DFT results

[PET-OMat-S (machine-learned potential)] Mg2BiAsP2 (P1, no. 1): Voigt–Reuss–Hill shear modulus = 17.00 GPa, isotropic Young's modulus in the Voigt–Reuss–Hill (VRH) scheme = 44.11 GPa, highest Γ-point phonon frequency of the simulation cell = 412.3 cm⁻¹, ν_VRH = 0.297, polycrystalline longitudinal sound velocity = 3.681 km/s, transverse sound velocity v_t of the polycrystalline aggregate = 1.977 km/s
[r2SCAN] SnGe2SiO8 (C2/m): transverse sound velocity v_t of the polycrystalline aggregate = 4.910 km/s, Debye temperature Θ_D from the average sound velocity = 764.9 K
[PET-MAD-S 1.6 (machine-learned potential)] Nb3Mo (Fm-3m, no. 225): lowest ω_opt(Γ) (< 0 if imaginary) = 160.4 cm⁻¹
[HISS] LuCo2Ge2 (I4/mmm, no. 139), -3% uniaxial strain along [001]: N(E) within ~0.2 eV of E_F = 0.185 states/eV per atom, strain energy per atom = 10.07 meV per atom, axial stress under uniaxial loading (tensile positive) = -7.377 GPa
[MACE-MPA-0 (machine-learned potential)] LiTlS (P3m1, no. 156) (remark: without LO-TO splitting): highest-frequency Γ mode without LO–TO splitting = 355 cm⁻¹
[PET-OMat-S (machine-learned potential)] ZrMo2N3 (P4/nmm, no. 129) (remark: without LO-TO splitting): highest-frequency Γ mode without LO–TO splitting = 578 cm⁻¹
[evGW0@PBEsol] Pb4Se3Te (Imm2): computed band-gap energy = 1.39 eV
[r2SCAN] Ba2LaZrO6 (C2/m, no. 12), -1.6% uniaxial strain along [010] (remark: without LO-TO splitting): highest-frequency Γ mode without LO–TO splitting = 684 cm⁻¹
[GW (G₀W₀@PBEsol)] SrSi4O9 (C2, no. 5): computed lowest direct bandgap = 7.124 eV
[PBEsol+D4] rock-salt MgSe (Fm-3m): total energy per atom referenced to the wurtzite (B4) structure = -81.05 meV per atom
[r2SCAN] TaB (Cmcm, no. 63), +1.6% biaxial strain in the (001) plane: maximum first-shell bond length around tantalum = 2.618 Å, (001) out-of-plane strain = -0.917 %
[LDA] LaNiGa3 (I-4m2, no. 119): volume = 17.7 Å3/atom
[r2SCAN] PdPt2Sb2 (R-3m, no. 166), -2% uniaxial strain along [1-100]: N(E) within ~0.2 eV of E_F = 0.354 states/eV per atom, strain energy per atom = 1.713 meV per atom, axial stress under uniaxial loading (tensile positive) = -1.327 GPa
[HISS] LiIn3 (I4/mmm, no. 139): volume = 23.1 Å3/atom
[PBEsol] SrRuTeO6 (P312, no. 149), -1.6% uniaxial strain along [0001]: highest spin moment of any atom = 1.231 μ_B, strain energy per atom = 0.981 meV per atom, axial stress under uniaxial loading (tensile positive) = -1.369 GPa
[PBEsol] BaHfBi2O8 (C2/m, no. 12): Voigt–Reuss–Hill shear modulus = 35.60 GPa, isotropic Young's modulus in the Voigt–Reuss–Hill (VRH) scheme = 89.29 GPa, ν_VRH = 0.254, polycrystalline longitudinal sound velocity = 3.780 km/s, transverse sound velocity v_t of the polycrystalline aggregate = 2.170 km/s